When Cr3GaC (chromium gallium carbide) in Cmcm is calculated with r2SCAN, the mean Bader charge on chromium atoms is 0.76 e, the mean Bader charge on gallium atoms is -0.63 e and the mean Bader charge on carbon atoms is -1.64 e.
When Ac2MgHfS6 (actinium magnesium hafnium sulfide) in P21/c is calculated with r2SCAN, the mean Bader charge on magnesium atoms is 1.71 e, the mean Bader charge on actinium atoms is 2.13 e, the mean Bader charge on hafnium atoms is 2.26 e and the mean Bader charge on sulfur atoms is -1.37 e.
When Ba2F2Fe2OSe2 in I4/mmm is calculated with r2SCAN, the mean Bader charge on barium atoms is 1.59 e, the mean Bader charge on iron atoms is 1.15 e, the mean Bader charge on oxygen atoms is -1.35 e, the mean Bader charge on selenium atoms is -1.21 e and the mean Bader charge on fluorine atoms is -0.85 e.
When YbCd2 in P63/mmc is calculated with r2SCAN, the mean Bader charge on ytterbium atoms is 1.23 e and the mean Bader charge on cadmium atoms is -0.62 e.
We ran r2SCAN on the Cr-Rh-Zn compound Cr5Rh6Zn in Immm and found that its mean Bader charge on chromium atoms is 0.85 e, its mean Bader charge on rhodium atoms is -0.75 e and its mean Bader charge on zinc atoms is 0.29 e.
When C6H4HgN4S2 in C2/c is calculated with r2SCAN+rVV10, the mean Bader charge on mercury atoms is 0.91 e, the mean Bader charge on carbon atoms is 0.56 e, the mean Bader charge on nitrogen atoms is -1.31 e, the mean Bader charge on hydrogen atoms is 0.12 e and the mean Bader charge on sulfur atoms is 0.25 e.
We ran r2SCAN on ordered CoRh2Ga0.5Al0.5 in P4/mmm and found that its mean Bader charge on cobalt atoms is 0.45 e, its mean Bader charge on rhodium atoms is -0.89 e, its mean Bader charge on gallium atoms is 0.61 e and its mean Bader charge on aluminum atoms is 2.03 e.
When the Lu-Ni-Cd compound LuNi4Cd in F-43m is calculated with r2SCAN, the mean Bader charge on lutetium atoms is 1.58 e, the mean Bader charge on nickel atoms is -0.42 e and the mean Bader charge on cadmium atoms is 0.08 e.
When LaTi3O7 (lanthanum titanium oxide) in P21/m is calculated with r2SCAN+U, the mean Bader charge on lanthanum atoms is 2.22 e, the mean Bader charge on titanium atoms is 2.27 e and the mean Bader charge on oxygen atoms is -1.29 e.
We ran r2SCAN on Zr4PdC2 (zirconium palladium carbide) in Cmcm and found that its mean Bader charge on zirconium atoms is 1.60 e, its mean Bader charge on palladium atoms is -2.07 e and its mean Bader charge on carbon atoms is -2.17 e.
We ran r2SCAN on the Sr-Pt-In compound Sr2Pt3In4 in P-62m and found that its mean Bader charge on strontium atoms is 1.42 e, its mean Bader charge on platinum atoms is -1.47 e and its mean Bader charge on indium atoms is 0.39 e.
When the Sc-Mn-Co compound Sc5MnCo6 in Immm is calculated with r2SCAN, the mean Bader charge on scandium atoms is 1.41 e, the mean Bader charge on manganese atoms is 0.27 e and the mean Bader charge on cobalt atoms is -1.22 e.
When Zr6FeAl2H10 (zirconium iron aluminum hydride) in P-62c is calculated with r2SCAN, the mean Bader charge on zirconium atoms is 1.42 e, the mean Bader charge on iron atoms is -0.01 e, the mean Bader charge on aluminum atoms is -0.91 e and the mean Bader charge on hydrogen atoms is -0.67 e.
We ran r2SCAN on B3O8Rb2Sb in P21/c and found that its mean Bader charge on rubidium atoms is 0.89 e, its mean Bader charge on antimony atoms is 3.16 e, its mean Bader charge on boron atoms is 2.43 e and its mean Bader charge on oxygen atoms is -1.53 e.
We ran r2SCAN on Ti3Sb (titanium antimonide) in Pmmn and found that its mean Bader charge on titanium atoms is 0.57 e and its mean Bader charge on antimony atoms is -1.70 e.
When Li3CuH4 in Pmn21 is calculated with r2SCAN, the mean Bader charge on lithium atoms is 0.87 e, the mean Bader charge on copper atoms is 0.15 e and the mean Bader charge on hydrogen atoms is -0.69 e.
When the Ca-Ag-Zn compound Ca3Ag3Zn in C2/m is calculated with r2SCAN, the mean Bader charge on calcium atoms is 1.36 e, the mean Bader charge on silver atoms is -1.23 e and the mean Bader charge on zinc atoms is -0.38 e.
We ran r2SCAN on Ru2Si (ruthenium silicide) in I4/mmm and found that its mean Bader charge on ruthenium atoms is -0.47 e and its mean Bader charge on silicon atoms is 0.93 e.
We ran r2SCAN on ordered W0.5Mo0.5Cr7 in P4/mmm and found that its mean Bader charge on tungsten atoms is -0.78 e, its mean Bader charge on molybdenum atoms is -0.49 e and its mean Bader charge on chromium atoms is 0.09 e.
When C38H30Ge2O2Pt in P-1 is calculated with r2SCAN+rVV10, the mean Bader charge on platinum atoms is -0.03 e, the mean Bader charge on germanium atoms is 1.29 e, the mean Bader charge on hydrogen atoms is 0.05 e, the mean Bader charge on carbon atoms is -0.04 e and the mean Bader charge on oxygen atoms is -1.16 e.
When Ba2AuGe3 (barium gold germanide) in Fmmm is calculated with r2SCAN, the mean Bader charge on barium atoms is 1.29 e, the mean Bader charge on gold atoms is -0.90 e and the mean Bader charge on germanium atoms is -0.56 e.
We ran r2SCAN on the Ta-V-Ga compound Ta2VGa2 in P4/mbm and found that its mean Bader charge on tantalum atoms is 0.77 e, its mean Bader charge on vanadium atoms is 0.71 e and its mean Bader charge on gallium atoms is -1.13 e.
When calcium tellurite in P21 is calculated with r2SCAN, the mean Bader charge on calcium atoms is 1.64 e, the mean Bader charge on tellurium atoms is 2.26 e and the mean Bader charge on oxygen atoms is -1.30 e.
We ran r2SCAN+U on Na3Li3Fe2(CO3)2(PO4)2 in P1 and found that its mean Bader charge on sodium atoms is 0.89 e, its mean Bader charge on lithium atoms is 0.91 e, its mean Bader charge on iron atoms is 1.51 e, its mean Bader charge on carbon atoms is 2.34 e, its mean Bader charge on phosphorus atoms is 3.87 e and its mean Bader charge on oxygen atoms is -1.49 e.
We ran r2SCAN on the Sr-Pt-Cu-Ga compound Sr2PtCuGa4 in Amm2 and found that its mean Bader charge on strontium atoms is 1.36 e, its mean Bader charge on platinum atoms is -1.48 e, its mean Bader charge on copper atoms is -0.63 e and its mean Bader charge on gallium atoms is -0.15 e.
We ran r2SCAN on Ag4FS2 in Cmcm and found that its mean Bader charge on silver atoms is 0.53 e, its mean Bader charge on sulfur atoms is -0.66 e and its mean Bader charge on fluorine atoms is -0.78 e.
When AgNiTe (silver nickel telluride) in F-43m is calculated with r2SCAN, the mean Bader charge on silver atoms is 0.09 e, the mean Bader charge on nickel atoms is 0.07 e and the mean Bader charge on tellurium atoms is -0.16 e.
We ran r2SCAN+rVV10 on Br2ClNY2 in C2/m and found that its mean Bader charge on yttrium atoms is 2.04 e, its mean Bader charge on nitrogen atoms is -1.85 e, its mean Bader charge on bromine atoms is -0.72 e and its mean Bader charge on chlorine atoms is -0.78 e.
We ran r2SCAN on TaMo2B4 (tantalum molybdenum boride) in Immm and found that its mean Bader charge on tantalum atoms is 1.60 e, its mean Bader charge on molybdenum atoms is 0.73 e and its mean Bader charge on boron atoms is -0.76 e.
When Ac6CrSi2S14 in P1 is calculated with r2SCAN+rVV10, the mean Bader charge on chromium atoms is 1.18 e, the mean Bader charge on actinium atoms is 2.10 e, the mean Bader charge on silicon atoms is 2.71 e and the mean Bader charge on sulfur atoms is -1.37 e.
When Pd4Si (palladium silicide) in Fdd2 is calculated with r2SCAN, the mean Bader charge on palladium atoms is -0.32 e and the mean Bader charge on silicon atoms is 1.27 e.
We ran r2SCAN on Ni3Al4 in Ia-3d and found that its mean Bader charge on nickel atoms is -2.39 e and its mean Bader charge on aluminum atoms is 1.79 e.